First-principles data

We ran r2SCAN meta-GGA on Ti$_{3}$Hf$_{2}$Ge$_{3}$ (No. 193) and found that its energy of formation is -0.62 eV per atom.
We ran r2SCAN meta-GGA on Zr2TiN (Immm) and found that its energy of formation is -1.04 eV per atom.
When orthorhombic BaH$_{2}$ is calculated with r2SCAN meta-GGA, the energy of formation is -0.64 eV per atom. In the lab, it shows a formation enthalpy of -171.5 kJ/mol, or -0.5925 eV/atom (orthorhombic, 298 K).
When La$_{4}$N$_{3}$ (No. 166) is calculated with rev-vdW-DF2, the energy of formation is -1.29 eV per atom.
We ran r2SCAN+rVV10 on IrSn$_{7}$Pb$_{8}$Te$_{16}$ (No. 8) and found that its energy of formation is -0.30 eV per atom.
We ran r2SCAN meta-GGA on ZnTm$_{2}$S$_{4}$ (No. 62) and found that its energy of formation is -1.99 eV per atom.
When InHgBa$_{3}$ (No. 26) is calculated with r2SCAN+rVV10, the energy of formation is -0.43 eV per atom.
When HgTh$_{2}$C (No. 160) is calculated with r2SCAN meta-GGA, the energy of formation is -0.41 eV per atom.
When Cu$_{12}$Ni$_{24}$C (No. 148) (spin-restricted) is calculated with r2SCAN meta-GGA, the energy of formation is 0.07 eV per atom.
We ran r2SCAN meta-GGA on Rh$_{3}$La$_{4}$Si (No. 25) and found that its energy of formation is -0.78 eV per atom.
We ran r2SCAN meta-GGA on Au$_{3}$Sb (No. 59) and found that its energy of formation is 0.06 eV per atom.
When AuKO (No. 139) is calculated with r2SCAN+rVV10, the energy of formation is -0.95 eV per atom.